Calculated properties

Within DFT-LDA, Ta2Nb2AsBi3 (C2) is found to have an average distance from the Bi site to its 6 nearest neighbors of 2.812 Å.